First-principles data

4H-silicon carbide, Cu(C), at (0, 0, 0.19), Wyckoff 2a
functional: DD-RSH-CAM
remark: further charges may be stable
(0/−1) defect level above the top of the valence band: 2.81 eV
(0/−1) defect level below the bottom of the conduction band: 0.55 eV
(−1/−2) defect level above the top of the valence band: 3.24 eV
(−1/−2) defect level below the bottom of the conduction band: 0.12 eV

ordered Hg0.5Cd0.5O (C2/m), H(i)
functional: DD-RSH-CAM
remark: The perfect crystal gains by a distortion that a defect or a carrier set off in another calculation, so it is probably unstable at 0 K, and these numbers are for the undistorted form
(+1/0) defect level above the top of the valence band: 2.80 eV
(+1/0) defect level below the bottom of the conduction band: 0.07 eV